Calculated properties

tetragonal CrFe5Al2 (space group I4/mmm) / DFT (PBEsol) (remark: without LO-TO splitting) / highest Γ-point phonon frequency: 400 cm⁻¹
monoclinic W4S2Te3Se3 (space group Pm) / rVV10 (remark: without LO-TO splitting) / highest Γ-point phonon frequency: 359 cm⁻¹
SrY3Mg4 (space group P4/mmm) / PET-OMat-S (machine-learned potential) (remark: without LO-TO splitting) / highest Γ-point phonon frequency: 207 cm⁻¹
monoclinic C2H4P4 (space group Cc), under 1.5 GPa / r2SCAN+D3(BJ) (remark: without LO-TO splitting) / highest Γ-point phonon frequency: 3113 cm⁻¹
hexagonal Ti4InN2S (space group P-6m2) / PET-OMat-S (machine-learned potential) (remark: without LO-TO splitting) / highest Γ-point phonon frequency: 566 cm⁻¹
orthorhombic MgHgZn3S5 (space group Imm2) / PET-MAD-S 1.6 (machine-learned potential) (remark: without LO-TO splitting) / highest Γ-point phonon frequency: 391 cm⁻¹
orthorhombic CFN (space group Pmmn) / r2SCAN+D3(BJ) (remark: without LO-TO splitting) / highest Γ-point phonon frequency: 2371 cm⁻¹
monoclinic Zr2HfWN4 (space group C2/m) / SevenNet-l3i5 (machine-learned potential) (remark: without LO-TO splitting) / highest Γ-point phonon frequency: 530 cm⁻¹
cubic PuRu (space group Pm-3m), uniaxially strained by +2.4% along [110], zero transverse strain / r2SCAN meta-GGA (remark: doubtful; without LO-TO splitting) / highest Γ-point phonon frequency: 126 cm⁻¹
HfTi2SiO8 (space group Immm) / SevenNet-0+D3(BJ) (machine-learned potential) (remark: without LO-TO splitting) / highest Γ-point phonon frequency: 838 cm⁻¹
Fe2NiAl2B2 (space group Cmmm) / SevenNet-l3i5 (machine-learned potential) (remark: without LO-TO splitting) / highest Γ-point phonon frequency: 719 cm⁻¹
trigonal Zn2Hg2SSe3 (space group P3m1) / Stillinger-Weber (force field) (remark: without LO-TO splitting) / highest Γ-point phonon frequency: 406 cm⁻¹